Calculated properties

formula, symmetry, theory, result
CsYMgSe₃, Cmcm, HSE06, theoretical band gap 3.31 eV
ScFe₃C, Pm3̄m, r²SCAN, unscreened Drude plasma frequency ħω_p 2.72 eV; lowest plasmon energy ħω_pl 12.60 eV; fraction of incident sunlight absorbed by an opaque specimen 51 %; light transmittance τv of a 10 nm layer 31 %; absorptive part ε2 of the interband dielectric function averaged from 800 to 2500 nm 24
K₃Tl₃GeBr₈, R3̄m, HSE06, theoretical minimum vertical gap between the valence and conduction bands 3.86 eV; theoretical E_gap with SO coupling 3.70 eV; theoretical direct band gap with SOC 3.73 eV
MgGaAl₂, P4/mmm, r²SCAN, V/N 17.2 Å^3/atom
BiMgF₅, C2/c, r2SCAN shifted to the HSE06 gap, long-wavelength index of refraction 1.58; ion-clamped dielectric constant 2.48; optical constant n at 589 nm 1.59; optical birefringence (λ → ∞) 0.006; Δn at 589 nm 0.007; Vd 46
Na₂FeO₃, P1̄, r2SCAN+U shifted to the HSE06 gap, theoretical absorption onset energy minus bandgap 0.06 eV; photon energy at which the direct absorption coefficient reaches 10 μm⁻¹ 3.02 eV; α_direct at λ = 589 nm 0.00 per μm; η_max of an ideal 0.5 μm thick solar cell (direct transitions only) 12.7 %
BaAuGa₂Ge, P4mm, r²SCAN, spectral width of the indefinite-permittivity range 0.00 eV; absorptive part ε2 of the interband dielectric function averaged from 800 to 2500 nm 40
Hf₂Au, I4/mmm, r²SCAN, worst-axis resistivity scaling figure of merit ρ0 × λ 31.6 ×10⁻¹⁶ Ω m²
PrNiIn₄, Cmcm, r²SCAN, worst-axis resistivity scaling figure of merit ρ0 × λ 31.5 ×10⁻¹⁶ Ω m²
zirconium carbosulfide, R3m, r²SCAN, principal EFG component Vzz at the C site 0.34 ×10²¹ V/m²; carbon electric field gradient (EFG) asymmetry parameter 0.00; principal EFG component Vzz at the S site 2.03 ×10²¹ V/m²; sulfur electric field gradient (EFG) asymmetry parameter 0.00; size of the S NMR quadrupolar coupling CQ 3.41 MHz; highest pure quadrupole resonance frequency of sulfur 1.70 MHz
Ag4Zn3Ga4, Pmmm, r²SCAN, formation energy 0.04 eV/atom
BaCaMnS₃, Cmcm, r2SCAN+rVV10, largest sphere-integrated spin magnetisation 4.01 μ_B
YSc₅Sb₆, C2/m, r2SCAN+rVV10, total DOS at the Fermi energy calculated with SOC 0.14 per eV per atom
KPbCrCl₆, P312, r2SCAN+U+rVV10 shifted to the HSE06 gap, long-wavelength index of refraction 1.83; ion-clamped dielectric constant 3.35; optical constant n at 589 nm 1.88; optical birefringence (λ → ∞) 0.070; Δn at 589 nm 0.080; Vd 23
Ta3TeBr4Cl3, P3m1, r2SCAN+rVV10 shifted to the HSE06 gap, RI at 589 nm (polarization ⊥ c) 2.29; refractive index along the c axis at 589 nm 2.56
La₂PtZn₄Ge₃, P4̄m2, r²SCAN, absorptive part ε2 of the interband dielectric function averaged from 800 to 2500 nm 26
MgPt2Zn, I4/mmm, r²SCAN, "perceptual lightness L* 81; a* 0.00; yellowness (b*) 4; CIE 1976 a,b chroma 4"
MgNiIn, Fddd, r²SCAN, Ni–Ni nearest-neighbor distance 2.59 Å; dNN(Mg–Ni) 2.66 Å; dNN(Ni–In) 2.66 Å
ZnPtCl₆, C2, HSE06, theoretical band gap 3.17 eV
Mn₂CuSn₂, Pmma, r²SCAN, net magnetic moment μ 0.00 μB per atom
Sc₅AuGa₄, P4/mmm, r²SCAN, mean Bader charge on scandium atoms 1.44 e; mean Bader charge on gold atoms -1.72 e; mean Bader charge on gallium atoms -1.37 e
Cs₂As₃, Fmmm, r2SCAN+rVV10, average Bader volume per Cs atom 40.8 Å^3; average Bader volume per As atom 36.3 Å^3
Ba₅Nb₅O₁₄, P2/m, r²SCAN, shear modulus 89.9 GPa; Young's modulus (Y) 227 GPa; ν 0.26; mass density 6.63 g/cm3; K 155 GPa; elastic anisotropy (universal index) 0.25
LaSc2Ir9, R-3m, r²SCAN, principal EFG component Vzz at the La site 12.0 ×10²¹ V/m²; lanthanum electric field gradient (EFG) asymmetry parameter 0.00; size of the La NMR quadrupolar coupling CQ 60.0 MHz; highest pure quadrupole resonance frequency of lanthanum 12.9 MHz; principal EFG component Vzz at the Sc site 1.18 ×10²¹ V/m²; scandium electric field gradient (EFG) asymmetry parameter 0.00